Computed values

Formula	Space group	System	Theory	Remark	Result
monoclinic O2Zr	P2_1/c, No. 14	Al substitutional on Zr neighboring a N substitutional on O (Al_Zr–N_O), charge +2, at a 3-fold site of O, C1 symmetry, local vibrational mode: the only one	DFT-r2SCAN	-	proportion of the vibrational mode's kinetic energy localised on the nitrogen of the defect 0.56; mode kinetic energy fraction on O at 1.42 Å from the defect's N 0.28; mode kinetic energy fraction on O at 1.46 Å from the defect's N 0.13; proportion of the vibrational mode's kinetic energy localised on the aluminum of the defect 0.02
amorphous In-Ga oxide (In:Ga = 3:1)	-	In atom (bonded to 5 O and 1 H; to 6 O without the defect; 2.03 Å from the defect) at an O vacancy holding one H (charge -1; as H on metal; the missing O was bonded to 3 In and 1 Ga; nearest metals In at 1.9 Å, In at 2.0 Å, Ga at 2.1 Å, In at 2.7 Å and Ga at 3.7 Å)	DFT-r2SCAN	such values missed their lab check, which had only other elements; a learned potential made the glass; it may ionize in a larger cell; metals trap two of the electrons, and in HSE06 such forms are almost never as stable as charge +1	quadrupole coupling constant C_Q of ¹¹⁵In -263 MHz; electric-field-gradient (EFG) asymmetry η 0.61
the reaction RhH(PF3)4* → RhH(PF3)3* + PF3* on Rh(111) precovered with 5.7 NH per nm²	-	1.57 nm² cell	harmonic transition-state theory on rev-vdW-DF2	this method missed its lab check on clean surfaces' barriers; any barrier to entering the layer is left out; may be too fast, as any rise to the separated fragments isn't counted	log10 of the probability of reaction per impinging gas molecule at 300 °C, provided the layer does not block it -0.4
hexagonal La2O3(0001) hydroxylated to 10.0 OH groups per nm²	-	band of the O-H stretch of hydrogen-bonded OH bonded to two La (one mode per cell) at the reacting site before the step O-H* + MoO2Cl2 → O-MoO2Cl* + HCl, in-plane cell area of 1.2 nm²	rev-vdW-DF2	one of several forms of this termination	mean internuclear distance r of the bonds taking part in the stretch 0.980 Å
B-Nb2O5	C2/c, No. 15	Co interstitial (Co_i)	r2SCAN with HSE06 band edges	a lower state may be missing; a further charge may be stable	q_min (lowest stable charge state) 0.00 e
Na-Ga co-doped h-BN-like ZnO (8.33% Na, 8.33% Ga of cation sites), constrained to be planar	-	σ = 0, single SQS configuration, Zn40Na4Ga4O48	r2SCAN+rVV10	-	cell volume normalized per cation site 22.60 Å^3; c/a axial ratio 1.279
HfO2(-111) (monoclinic, hydroxylated, 2.3 terminal OH nm⁻² + 2.3 bridging OH nm⁻²)	-	surface O atom (bonded to Hf, and to Ga of the adsorbate; 0.1 Å above the adsorbate-free surface's top heavy atom) beside the adsorbed product of the step O-H* + O-Ga(OH)2* → (O)2Ga(OH)* + H2O (earlier: GaMe3 binds at O-H and loses Me as CH4, then H2O replaces the grafted group's Me with OH, releasing CH4 (twice)), adsorbate coverage of 0.76 per nm²	HSE06 ΔSCF on r2SCAN+rVV10 geometries	its lab check passed, but had no case like this; the product may have lower forms	O 1s core-level binding energy (CLBE, from the surface's pre-adsorption vacuum level, aligned to one measured peak) 534.93 eV; O 1s relative binding energy (substrate line set to zero) -0.27 eV
Y2Si2O7 with an amorphous structure	-	reaction Si-O + HF → Si-F + H-O of one molecule with one Si-O bond, attack at the Si of one SiO4 unit, 1.64 Å bond taken as typical, leaving O shared by 2 Si with a bridging angle of 134°	transition-state theory on r2SCAN+rVV10	not checked against measurements; a learned potential made the glass; other bonds change too; the search is unsure in glasses with a metal; includes the molecule's move from another atom, where it may react more easily; rough, as the saddle's unstable mode wasn't resolved; leaves out any barrier to the bond's final parting; no tunnelling or back reaction	log10 of the rate constant in s⁻¹ from the pre-reaction complex at 400 °C 11.9; log10 of the rate constant in s⁻¹ from the pre-reaction complex at 900 °C 12.5
CH3CH2I* decomposition to CH2CH2I* and H* on the (0001) face of ruthenium carrying 2.5 acetylacetonate groups per square nanometer	-	1.59 nm² cell, acac: acetylacetonate	harmonic transition-state theory on optB88-vdW//rev-vdW-DF2	the same calculation in rev-vdW-DF2 missed its lab check on clean surfaces' barriers; an adsorbed state may be short-lived; the barrier may be too high, as the path starts above the reactants' lowest state	log10 of the backward rate constant in site⁻¹ s⁻¹ at 300 °C and unit coverages 3.2
protolytic elimination of CH4 from Al(CH3O)(CH3)2 + CH3OH to form Al(CH3O)2(CH3) in the gas phase	-	-	CCSD(T)//ωB97X-D3(BJ)	-	ΔH_rxn at 298 K -140.2 kJ mol⁻¹
glassy Ga2O3	-	O vacancy holding one H (charge 0; as H on metal; the missing O was bonded to 3 Ga; nearest metals Ga at 1.9 Å, Ga at 2.2 Å, Ga at 2.3 Å, Ga at 3.0 Å and Ga at 3.5 Å)	HSE06 on r2SCAN geometries	not checked against measurements; a learned potential made the glass; this form is never the stable one in HSE06	rms EPR linewidth ΔB_rms (whole pattern, In, Ga and H hyperfine structure) 174.4 mT; root-mean-square width of the entire electron spin resonance spectrum arising from indium, gallium and hydrogen hyperfine interactions (neglecting the nucleus that broadens it most) 8.2 mT; fractional spin participation ratio in a supercell of approximately 180 atoms 0.018
Σ3 (111)[1-10] symmetric tilt grain-boundary diffusion of the substitutional Mg–vacancy pair, vacancy on Al sites, in CsCl-type IrAl	-	-	RPBE	not checked against measurements	migration activation energy Ea,m parallel to [1-10] 1.40 eV; migration activation energy Ea,m parallel to [11-2] 1.40 eV; excess migration barrier over bulk for the easiest direction -1.16 eV; migration barrier in the easiest direction minus the bulk's, plus the segregation energy 0.24 eV